Computed values

At the PBEsol on r2SCAN+rVV10 geometries level, a (001) superlattice of rutile TiO2 and SnO2 (3 and 3 cation planes in turn, stress-free, space group Amm2, the ideal rutile cell's axes a ≤ b) (remark: not checked against measurements) shows an a-axis Born effective charge averaged over the O atoms of -2.53 e, an average Z*_bb(O) of -2.53 e and an average c-axis Born charge of oxygen of -2.86 e.
At the transition-state theory on rev-vdW-DF2//r2SCAN+rVV10 level, the reaction [C4H12NSi]* + Mo(PhEt)2 → [C4H12NSi]Mo(PhEt)* + PhEt (Mo(PhEt)2 = bis(ethylbenzene)molybdenum) at a full inhibitor layer of bis(dimethylamino)dimethylsilane (bound by SiMe2(NMe2)2 + H* → SiC4H12N* + C2H7N; 1.8 per nm²), less one molecule per cell, on amorphous Al2O3 with 7.2×10¹⁴ OH/cm² (10 Pa gas pressure, 1.11 nm² cell) (remark: not checked against measurements; crowded by its periodic images; from a constrained structure, not a true saddle; one patch of a glass that a learned potential made; the slab has a lower form; with estimated vibrations) shows a log₁₀ of the net reaction rate per surface site (s⁻¹) at 150 °C, side reactions ignored of -24.9, a log₁₀ of the net reaction rate per surface site (s⁻¹) at 250 °C, side reactions ignored of -20.6 and a log₁₀ of the net reaction rate per surface site (s⁻¹) at 350 °C, side reactions ignored of -17.6.
According to HSE06-D3(BJ)//r2SCAN+rVV10, the etch step (*O)3SiF + HF(g) + H2O(g) → (*O)2SiF2 + *OH + H2O(g) (HF breaking the Si-O back bond, with H2O as the proton's relay) on (101)-oriented SiO2 in the alpha-cristobalite phase with 4.9 surface F atoms per nm² (lateral cell size: 1.63 nm²) (remark: r2SCAN+rVV10 missed its lab check on barriers; a better way to the gas may need less; a lower path may exist) has a max(E_later − E_earlier) over all pairs of states on the reaction pathway, desorption included of 1.02 eV.
According to HSE06 on r2SCAN geometries, an In atom (bonded to 6 O; 2.62 Å from the defect) at interstitial H (charge -1; as a hydroxyl; nearest metals Zn at 2.5 Å, In at 2.6 Å, Zn at 2.6 Å, Zn at 2.9 Å and Zn at 3.0 Å) in amorphous In-Ga-Zn oxide (In:Ga:Zn = 1:1:2) (remark: such values missed their lab check, which had only other elements; a learned potential made the glass; it may ionize in a larger cell; metals trap two of the electrons, and in HSE06 such forms are almost never as stable as charge +1; includes a lasting rearrangement of the glass) has a quadrupole coupling constant C_Q of ¹¹⁵In of -65 MHz.
According to r2SCAN meta-GGA, an O atom (bonded to 3 In; to 3 In and 1 Zn without the defect; 3.37 Å from the defect) at an O vacancy holding one H (charge -1; as H on metal; the missing O was bonded to 1 In, 2 Ga and 1 Zn; nearest metals Ga at 1.3 Å, In at 1.7 Å, Zn at 2.7 Å, Ga at 3.1 Å and Zn at 3.3 Å) in amorphous mixed oxide of indium, gallium and zinc in the atomic proportions 2:1:3 (remark: not checked against measurements; a learned potential made the glass; metals trap two of the electrons, and in HSE06 such forms are almost never as stable as charge +1; without the cell's charged background, about 0.2 eV higher per unit of positive charge; with the core hole its sign may differ) has an O 1s BE shift (initial state only) vs. mean O BE of the defect-free film of -0.28 eV and an initial-state O 1s core-level binding energy shift relative to the same atom in the defect-free structure of -0.15 eV.
At the r2SCAN meta-GGA level, an O atom (bonded to 3 Ga; 2.38 Å from the defect) at an O vacancy holding two H (charge 0; as two H on metals; the missing O was bonded to 3 Ga; nearest metals Ga at 1.6 Å, Ga at 1.8 Å, Ga at 2.7 Å, Ga at 2.8 Å and Ga at 3.4 Å) in amorphous Ga2O3 (remark: not checked against measurements; a learned potential made the glass; with the core hole its sign may differ) shows an O 1s BE shift (initial state only) vs. mean O BE of the defect-free film of -0.15 eV and an initial-state O 1s core-level binding energy shift relative to the same atom in the defect-free structure of 0.01 eV.
According to r2SCAN meta-GGA, a Ga atom (with a share of the trapped electrons; neighbours O at 1.87, 1.91 and 1.95 Å; nearest metal In at 2.63 Å; 1.64 Å from the defect) at an O vacancy holding one H (charge -1; as H on metal; the missing O was bonded to 2 In and 2 Zn; nearest metals Ga at 1.6 Å, In at 1.6 Å, Zn at 2.1 Å, Ga at 3.2 Å and Zn at 3.4 Å) in amorphous mixed oxide of indium, gallium and zinc in the atomic proportions 3:1:1 (remark: a learned potential made the glass; it may ionize in a larger cell; metals trap two of the electrons, and in HSE06 such forms are almost never as stable as charge +1) has a gain ΔN_s in sphere-integrated s-state occupation, referenced to the same atom in the defect-free system of 0.11.
According to r2SCAN with semicore states, an In atom (bonded to 5 O at 2.13 to 2.19 Å) in a-InGaZnO4 (cooling rate 3 K/ps) (melt-quench model no. 7, without defects) (remark: such values missed their lab check, which had only other elements; a learned potential made the glass; the sign means little, as η is near 1) has a quadrupole coupling constant C_Q of ¹¹⁵In of 115 MHz.
At the CCSD(T)//ωB97X-D3(BJ) level, gaseous ZrCpH (name: (cyclopentadienyl)hydridozirconium) (remark: not checked against measurements) shows an ionisation energy (vertical) of 6.24 eV, an IE_ad of 6.04 eV and a VEA of 0.45 eV.
At the DD-RSH-CAM level, interstitial W in zinc-blende AlAs [F-43m] (remark: a lower state may be missing; this method missed its lab check) shows a lowest stable charge state q of 0.00 e.
At the DFT-LDA level, tetragonal (P42/nmc) HfO2 with Al on 6.25% of the cation sites and compensating vacancies on 1.56% of the O sites (clamped to the polar phase's (001) plane at +2% biaxial strain, in its own lowest orientation, one quasi-random Hf30Al2O63 cell) (remark: not checked against measurements; the tetragonal cell is distorted, and is tetragonal only on average) shows a shortest pseudocubic lattice parameter of 4.951 Å, a pseudocubic lattice parameter b_pc, with a_pc ≤ b_pc ≤ c_pc of 5.058 Å and a longest pseudocubic lattice constant of 5.270 Å.
According to PBEsol (partly with r2SCAN force constants) + T-matrix and Boltzmann transport, the point defect H_As in InAs (indium(III) arsenide) (1E20 defects/cm3 of charge +2, H shifted off its lattice site (interstitial-like, adjacent vacancy), phonon scattering by carriers not included) (remark: the same calculation in r2SCAN missed its lab check on dopants that give free carriers; the defect's scattering is probably a little low; the host's gap nearly or wholly closes in this functional) has a mean phonon-defect scattering rate τ⁻¹ at 0.5 THz from the force-constant perturbation V_K alone of 1.3 ns⁻¹, a mean phonon-defect scattering rate τ⁻¹ at 1 THz from the force-constant perturbation V_K alone of 100 ns⁻¹, a mean phonon-defect scattering rate τ⁻¹ at 1.5 THz from the force-constant perturbation V_K alone of 80 ns⁻¹ and a mean phonon-defect scattering rate τ⁻¹ at 2 THz from the force-constant perturbation V_K alone of 85 ns⁻¹.
At the DD-RSH-CAM level, the point defect Si_Te in 2H-molybdenum ditelluride [P63/mmc, #194] shows a highest stable charge q of 0.00 e.
According to HSE06-D3(BJ)//r2SCAN+rVV10, PCl3 adsorbed on Si0.5Ge0.5(100)-(2×1), with one Cl on each dimer atom (1.22 nm² cell) (remark: not checked against measurements; one random arrangement of the alloy) has a non-dissociative adsorption energy (negative if bound) of -0.38 eV.
According to LAK ΔSCF on r2SCAN geometries, a Zn atom (with a share of the trapped electrons; neighbours O at 1.96, 2.00 and 2.08 Å; nearest metal Zn at 2.58 Å; 5.12 Å from the defect) at interstitial H (charge -1; as a hydroxyl; nearest metals Zn at 2.5 Å, In at 2.5 Å, Zn at 2.6 Å, Zn at 2.6 Å and In at 2.7 Å) in amorphous mixed oxide of indium, gallium and zinc in the atomic proportions 1:1:4 (remark: not checked against measurements; a learned potential made the glass; it may ionize in a larger cell; metals trap two of the electrons, and in HSE06 such forms are almost never as stable as charge +1; includes a lasting rearrangement of the glass; without the cell's charged background, about 0.2 eV higher per unit of positive charge) has a Zn 2p core-level binding energy shift relative to the Zn average in the defect-free film of -0.30 eV.
At the ωB97M-V/SMD//B3LYP-D4 level, aqueous-phase oxidation by the HO2⁻ anion of the Si–H bond in SiGe modeled as a Si(GeH3)F2–H cluster (3 extra explicit H2O, [etchant] = 1 M, multistep oxidation pathway) (remark: this method missed its lab check; no saddle was found, so a constrained structure stands in for it) shows an electronic energy of TS1 (Si–O bond formation) relative to the isolated reactants of -29.3 kJ mol⁻¹.
According to r2SCAN meta-GGA, B at the Σ17 (530)[001] symmetric tilt grain boundary in bcc Mo (interstitial, 3.46 solute atoms per nm²) (remark: the solute changed the boundary's structure) has a closest B-Mo approach of 2.27 Å, a Q_Bader of solute B of -1.03 e and a segregation-induced normal expansion of the grain boundary, relative to the undecorated boundary of 0.13 Å.
According to r2SCAN with a full core hole, an O atom (neighbours Ga at 1.83 Å (which has 4 O), Ga at 1.83 Å (4 O), In at 2.27 Å (6 O)) in indium gallium oxide (amorphous, 1 In per 1 Ga) (no defects, quench #3, broadening = 1 eV, energy calibrated to expt. ZnO peak) (remark: such values missed their lab check; a learned potential made the glass) has a leading-edge position of the O K-edge XAS at σ_abs = 0.25 Mb of 532.11 eV, a centroid energy of the O K-edge absorption spectrum between 528 and 548 eV of 538.64 eV, an energy position of peak 1 of 3 in the O K-edge X-ray absorption near-edge structure of 534.4 eV, a hν at the 2nd of 3 O K-edge absorption maxima of 537.3 eV and an O K-edge absorption peak energy (3rd of 3 peaks) of 540.0 eV.
According to optB88-vdW//rev-vdW-DF2, SiF2I2* -> SiFI2* + F* on δ-Ni2Si(100) with Ni termination, in the b < a < c setting (remark: the same calculation in rev-vdW-DF2 missed its lab check; the path may rise further; only an estimate, as no saddle converged; further bonds break past the saddle) has an E_a from the adsorbed reactant of 0.24 eV and an E_TS − E(gas-phase reactant) of -1.23 eV.
According to LAK + Landauer transport, hydrogen at the Σ5 [001](310) symmetrical tilt grain boundary in fcc copper (interstitial solute, 1.24×10¹⁴ atoms/cm²) (remark: the same calculation in r2SCAN missed its lab check on pure metals' clean boundaries; may not be converged) has an additional specific resistance due to the solute of 0.021 fΩ m², a resistance-area product of 0.178 fΩ m², a mean probability of electron backscattering at the interface of 16.9 % and an areal Landauer conductance of 0.9485 ×10¹⁵ S/m².
According to DD-RSH-CAM, the point defect P_i in zinc-blende cadmium(II) sulfide (remark: the guest may have taken a host atom's site) has a P–S nearest-neighbour bond length for charge -1 of 2.09 Å.
At the HSE06 hybrid DFT level, the point defect Ba_Hf in baddeleyite-type hafnium dioxide (net magnetization 1 μB (q = -1), 0 μB (q = -2)) (remark: one charge is never the lowest (negative U); such barriers missed their lab check, and real ones can be far lower) shows a classical barrier to electron trapping by the defect in charge state -1, from configuration-coordinate curves of 0.88 eV and a Marcus barrier for conduction-band electron capture by the -1 charge state of 1.37 eV.
According to harmonic transition-state theory on optB88-vdW//rev-vdW-DF2, Al(N(CH3)2)F2* → AlF2* + N(CH3)2* on RhAl(110) (mixed Al/Rh termination) (remark: the same calculation in rev-vdW-DF2 missed its lab check on barriers) has a log10 of the forward rate coefficient in s⁻¹ at 200 °C of 4.5, a log10 of the forward rate coefficient in s⁻¹ at 300 °C of 6.0, a log10 of the forward rate coefficient in s⁻¹ at 400 °C of 7.1, a common logarithm of the rate constant of the back reaction in s⁻¹ per site, at 300 °C and unit coverages of 9.8 and a common logarithm of the reaction probability per molecule striking the surface from the gas at 300 °C of 0.0.
At the LAK on r2SCAN geometries level, an O atom (bonded to 2 In and 1 Ga; 3.16 Å from the defect) at an O vacancy (charge 0; the missing O was bonded to 1 In, 1 Ga and 2 Zn; nearest metals In at 1.5 Å, Ga at 1.8 Å, Zn at 1.8 Å, Zn at 2.8 Å and Ga at 3.7 Å) in amorphous mixed oxide of indium, gallium and zinc in the atomic proportions 2:1:1 (remark: such values missed their lab check; a learned potential made the glass) shows a ¹⁷O quadrupolar coupling constant C_Q of 4.09 MHz.